Simulation summary

crystal & system & method & remark & energy of the transition state less that on the clean surface, both relative to the gas [eV] \\
\hline
Ru(CO)$_{4}$* → Ru(CO)$_{3}$* + CO* on NH-precovered Ru(0001) (7.9 NH/nm²) & cell cross-section 1.02 nm^2 & rev-vdW-DF2 & this method missed its lab check on clean surfaces' barriers; the layer rearranges into a higher form than its reference, and a lower one may exist; the clean surface's value is doubtful & 0.60 \\